First-principles data

When orthorhombic Ca3P4 [No. 43] is calculated with DFT-r2SCAN, the Ca RMS displacement per axis at 0 K is 0.052 Å and the P RMS displacement per axis at 0 K is 0.053 Å.
We ran DFT-r2SCAN on tetragonal MgCdS2 [No. 115] (temp. 300 K) and found that its lattice thermal conductivity along the a axis within a single 100 nm grain is 7.3 W/(m K), its lattice contribution to the thermal conductivity along b within one grain of size 100 nm is 7.3 W/(m K) and its lattice thermal conductivity along the c axis within a single 100 nm grain is 3.6 W/(m K).
When monoclinic Sr2TmRuO6 [No. 14] (temp. 600 K) is calculated with DFT-r2SCAN, the a-axis lattice thermal conductivity is 1.8 W/(m K), the κ_lat (b axis) is 1.9 W/(m K) and the lattice part of the thermal conductivity along c is 1.9 W/(m K).
We ran r2SCAN+rVV10 on pyrite-type manganese ditelluride [No. 205] and found that its average Mn vibrational frequency ωav is 132 1/cm and its average Te vibrational frequency ωav is 102 1/cm.